Simulation summary

## gas-phase ion-pair formation e⁻ + MoCp2H → MoCp2⁺ + H⁻ + e⁻
PBE0-D3(BJ)//ωB97X-D3(BJ) results
remark: not checked against measurements
thermochemical threshold at 0 K: 7.80 eV

## the gas-phase ion-pair formation e⁻ + AlMe(O2CH) → Al(O2CH)⁺ + CH3⁻ + e⁻
ωB97M-V//ωB97X-D3(BJ) results
remark: not checked against measurements
thermochemical threshold at 0 K: 10.00 eV

## gas-phase DEA process e⁻ + Fe(NO) → Fe + NO⁻
B2GP-PLYP-D3(BJ)//ωB97X-D3(BJ) results
remark: not checked against measurements; a ground state's spin is unsure
thermochemical threshold at 0 K: 0.57 eV

## the gas-phase dissociative electron attachment e⁻ + HfH3(SH) → HfH2(SH) + H⁻
CCSD(T)//ωB97X-D3(BJ) results
remark: not checked against measurements
thermochemical threshold at 0 K: 2.63 eV

## gas-phase reaction e + SeOF3 → SeF3 + O⁺ + 2e
PBE0-D3(BJ)//ωB97X-D3(BJ) results
remark: not checked against measurements
thermochemical threshold at 0 K: 16.49 eV

## the gas-phase dissociative electron attachment e⁻ + WH2Cl3 → WH2Cl2⁻ + Cl
ωB97M-V//ωB97X-D3(BJ) results
remark: not checked against measurements; a structure keeps a stray imaginary mode
thermochemical threshold at 0 K: 1.67 eV

## gas-phase ion-pair formation e⁻ + ZnMe(nBu) → Zn(nBu)⁺ + CH3⁻ + e⁻
ωB97M-V//ωB97X-D3(BJ) results
remark: not checked against measurements
thermochemical threshold at 0 K: 9.84 eV

## the gas-phase ion-pair formation e⁻ + InMe3(PMe3) → InMe3⁻ + PMe3⁺ + e⁻
B2GP-PLYP-D3(BJ)//ωB97X-D3(BJ) results
remark: not checked against measurements
thermochemical threshold at 0 K: 8.29 eV